Computed values

IrCoPtAl (110) surface in P4mm, No. 99, 3.9 Å film by PBEsol => magnetic moment per atom 0.5 μB/atom
KCoCl3 (10-10) surface in P63/mmc, No. 194, 11.8 Å film by vdW-DF2 => magnetic moment per atom 0.6 μB/atom
Zr8CrFe2Pt in C222, No. 21 by r2SCAN => magnetic moment per atom 0.2 μB/atom
Fe3As (111) surface in Pm-3m, No. 221, 4.1 Å film by PBEsol => magnetic moment per atom 1.6 μB/atom
FrCrSe2 in R-3m, No. 166 by HSE06 => magnetic moment per atom 0.8 μB/atom
TiVO4 in C2/m, (001) surface, 18.5 Å film by PBEsol => magnetic moment per atom 0.2 μB/atom
europium vanadate (EuVO4), (001) thin film, about 11 Å thick, with S for the outermost O by r2SCAN => magnetic moment per atom 1.1 μB/atom
MnO2 in Fd-3m, (001) surface, 4.0 Å film by r2SCAN (remark: not the ground state) => magnetic moment per atom 1.0 μB/atom